First-principles data

Calculations on Ir6Te15Se (space group P-1) (far pair) with LDA yield a density of states within about 0.4 eV of the Fermi level of 0.336 states/eV per atom.
Calculations on Sn replacing Sb (Sn_Sb) in Ti10Al3Sb3 (titanium aluminum antimonide) (space group P-62m) (1 in 6) with r²SCAN+SOC yield a density of states within about 0.4 eV of the Fermi level of 0.776 states/eV per atom.